[DFT (r2SCAN)] Hf₂MoGa [P4/mmm, No. 123]: nearest neighbours (Hf–Ga) = 2.87 Å, nearest neighbours (Hf–Mo) = 2.87 Å
[r2SCAN+rVV10] Li₃Cr₂UTe₆ [C2/m, No. 12]: nearest neighbours (Cr–Te) = 2.81 Å, nearest neighbours (Li–Te) = 2.81 Å, nearest neighbours (U–Te) = 3.06 Å
[DFT (r2SCAN)] Bi₂MgTiO₆ [P2₁/c, No. 14]: nearest neighbours (Ti–O) = 1.98 Å, nearest neighbours (Mg–O) = 2.08 Å, nearest neighbours (Bi–O) = 2.27 Å
[r2SCAN+rVV10] Tl₂H₂Se [C2/m, No. 12]: nearest neighbours (H–H) = 0.75 Å, nearest neighbours (Tl–Se) = 3.00 Å
[r2SCAN+rVV10] C14H16Cl2N2O6 [P-1]: nearest neighbours (H–N) = 1.02 Å, nearest neighbours (H–O) = 1.03 Å, nearest neighbours (C–H) = 1.09 Å, nearest neighbours (C–O) = 1.22 Å, nearest neighbours (C–C) = 1.36 Å, nearest neighbours (C–Cl) = 1.72 Å
[DFT (r2SCAN)] Co2PdPt8 [C2/m]: nearest neighbours (Co–Pt) = 2.64 Å, nearest neighbours (Pt–Pt) = 2.68 Å, nearest neighbours (Pd–Pt) = 2.76 Å
[r2SCAN+rVV10] Na₂MgPuTe₄ [P2/m, No. 10]: nearest neighbours (Mg–Te) = 3.00 Å, nearest neighbours (Pu–Te) = 3.02 Å, nearest neighbours (Na–Te) = 3.18 Å
[DFT (r2SCAN)] CsPdCr2O8 [P-3]: nearest neighbours (Cr–O) = 1.61 Å, nearest neighbours (Pd–O) = 2.04 Å, nearest neighbours (Cs–O) = 3.12 Å
[DFT (r2SCAN)] La₅Ru₃In₂ [I2₁3, No. 199]: nearest neighbours (Ru–In) = 2.79 Å, nearest neighbours (La–Ru) = 2.86 Å
[DFT (r2SCAN)] TmFe₄Ge₂ [Pnnm, No. 58]: nearest neighbours (Fe–Fe) = 2.39 Å, nearest neighbours (Fe–Ge) = 2.41 Å, nearest neighbours (Tm–Ge) = 2.95 Å
[r2SCAN+rVV10] P₄N₃Cl₁₁ [R3, No. 146]: nearest neighbours (P–N) = 1.55 Å, nearest neighbours (P–Cl) = 1.98 Å, nearest neighbours (Cl–Cl) = 3.04 Å
[DFT (r2SCAN)] Na8Si7O18 [R-3m]: nearest neighbours (Si–O) = 1.57 Å, nearest neighbours (Na–O) = 2.21 Å